PET-OMat-S (machine-learned potential) predicts that orthorhombic AlCu$_6$Ti [Pmm2] has a lowest optical phonon frequency at Γ (imaginary shown as negative) of 95.58 cm⁻¹.
DFT (PBEsol) predicts that rhombohedral Au$_3$Rb$_2$CsSb$_2$ [R$\bar{3}$m] has a lowest optical phonon frequency at Γ (imaginary shown as negative) of 23.04 cm⁻¹, a strong-absorption onset (α = 10 μm⁻¹) of 1.624 eV, a reflectivity at 589 nm of 43.67 %, a refractive index n (λ = 589 nm) of 3.906, an extinction coefficient κ (λ = 589 nm) of 1.915 and a refractive index n (λ = 193 nm) of 1.236.
PET-OMat-S (machine-learned potential) predicts that tetragonal Al$_2$LaBaO$_6$ [P4/mmm] has a lowest optical phonon frequency at Γ (imaginary shown as negative) of 91.21 cm⁻¹.
DFT (PBEsol) predicts that tetragonal In$_3$KSb$_2$Te$_2$ [P$\bar{4}$m2] has a lowest optical phonon frequency at Γ (imaginary shown as negative) of 17.93 cm⁻¹.
SevenNet-l3i5 (machine-learned potential) gives rhombohedral Sn$_4$Au$_2$Pd [R$\bar{3}$m] a lowest optical phonon frequency at Γ (imaginary shown as negative) of 18.33 cm⁻¹.
DFT (PBEsol) predicts that rhombohedral AgYSe$_2$ [R$\bar{3}$m] has a lowest optical phonon frequency at Γ (imaginary shown as negative) of 50.18 cm⁻¹.
PET-OMat-S (machine-learned potential) predicts that tetragonal CoIr [I4$_1$/amd] has a lowest optical phonon frequency at Γ (imaginary shown as negative) of 138.3 cm⁻¹.
DFT (PBEsol) gives MoCo2Al [Fm-3m] a lowest optical phonon frequency at Γ (imaginary shown as negative) of 196.1 cm⁻¹.
rVV10 predicts that triclinic C$_6$H$_5$ClN$_2$ [P$\bar{1}$] (under 6 GPa pressure) has a lowest optical phonon frequency at Γ (imaginary shown as negative) of 69.82 cm⁻¹.
PET-OMat-S (machine-learned potential) predicts that cubic HfWO$_4$ [P2$_1$3] has a lowest optical phonon frequency at Γ (imaginary shown as negative) of 63.89 cm⁻¹.
GFN1-xTB (tight binding) gives Ge [Ia-3] a lowest optical phonon frequency at Γ (imaginary shown as negative) of 75.42 cm⁻¹.
SevenNet-0 (machine-learned potential) gives L12 uranium trialuminide (uniaxial strain ∥ [001]: +2.25%, transverse dimensions constant) (remark: not the ground state) a lowest optical phonon frequency at Γ (imaginary shown as negative) of 112.1 cm⁻¹.
MACE-MPA-0 (machine-learned potential) gives Co7Sn [Fm-3m] a lowest optical phonon frequency at Γ (imaginary shown as negative) of 54.46 cm⁻¹.
HSE06+D3 gives CO2 [P42/mnm] a lowest optical phonon frequency at Γ (imaginary shown as negative) of 88.38 cm⁻¹.
r2SCAN meta-GGA predicts that tetragonal MgNa$_2$H$_4$ [I4/mmm] has a lowest optical phonon frequency at Γ (imaginary shown as negative) of 114.2 cm⁻¹.
PET-OMat-S (machine-learned potential) predicts that tetragonal ordered Hf$_{0.25}$Zr$_{0.25}$Ti$_{0.5}$PdCuIn [I$\bar{4}$2m] has a lowest optical phonon frequency at Γ (imaginary shown as negative) of 22.24 cm⁻¹.
MACE-MPA-0 (machine-learned potential) predicts that hexagonal PdBaP [P6$_3$/mmc] has a lowest optical phonon frequency at Γ (imaginary shown as negative) of 58.79 cm⁻¹.
SevenNet-0 (machine-learned potential) predicts that rhombohedral Be$_3$Mg$_4$S$_6$Se [R3m] has a lowest optical phonon frequency at Γ (imaginary shown as negative) of 35.35 cm⁻¹.
DFT (PBEsol) predicts that hexagonal IrPtBa$_2$Sb$_2$ [P$\bar{6}$m2] has a lowest optical phonon frequency at Γ (imaginary shown as negative) of 39.07 cm⁻¹.
PET-MAD-S 1.6 (machine-learned potential) predicts that Mg2Zn5S4Se3 [R3m] has a lowest optical phonon frequency at Γ (imaginary shown as negative) of 27.81 cm⁻¹.
MACE-MPA-0 (machine-learned potential) gives HfPd3Si5 [Imm2] a lowest optical phonon frequency at Γ (imaginary shown as negative) of 40.81 cm⁻¹.
r2SCAN+D3(BJ) gives C6Cl4O2 [P21/c] a lowest optical phonon frequency at Γ (imaginary shown as negative) of 13.14 cm⁻¹.
rVV10 predicts that tetragonal Al$_2$Ir$_2$FeMnHf$_2$ [P$\bar{4}$m2] has a lowest optical phonon frequency at Γ (imaginary shown as negative) of 98.27 cm⁻¹.
MACE-MPA-0 (machine-learned potential) predicts that orthorhombic AlY$_2$Si [Amm2] has a lowest optical phonon frequency at Γ (imaginary shown as negative) of 121.3 cm⁻¹.
EAM (force field) predicts that tetragonal Cu$_3$AgPt$_2$ [P4/mmm] has a lowest optical phonon frequency at Γ (imaginary shown as negative) of 60.25 cm⁻¹.
PET-OMat-S (machine-learned potential) gives rhombohedral Sn$_4$Cu$_2$Pd [R$\bar{3}$m] a lowest optical phonon frequency at Γ (imaginary shown as negative) of 55.77 cm⁻¹.
r2SCAN meta-GGA predicts that rhombohedral Li$_6$UO$_6$ (hexalithium uranate) [R$\bar{3}$m] (under uniaxial strain of +3% in the [1$\bar{1}$00] direction) (remark: doubtful: two programs disagree under PBEsol) has a lowest optical phonon frequency at Γ (imaginary shown as negative) of 56.34 cm⁻¹.
MACE-MPA-0 (machine-learned potential) predicts that Y4Sc3GaO12 [P-1] has a lowest optical phonon frequency at Γ (imaginary shown as negative) of 91.86 cm⁻¹.
rVV10 gives monoclinic C$_8$H$_2$Cl$_4$O$_4$ [C2/m] a lowest optical phonon frequency at Γ (imaginary shown as negative) of 42.50 cm⁻¹.
DFT-LDA predicts that cubic SrGeS$_3$ [Pm$\bar{3}$m] has a lowest optical phonon frequency at Γ (imaginary shown as negative) of -82.94 cm⁻¹.
DFT (PBEsol) gives tetragonal Au$_2$YMg [P4/mmm] a lowest optical phonon frequency at Γ (imaginary shown as negative) of 63.17 cm⁻¹.
PET-MAD-S 1.6 (machine-learned potential) predicts that Hg3Zn3S2Se4 [P3m1] has a lowest optical phonon frequency at Γ (imaginary shown as negative) of 16.85 cm⁻¹.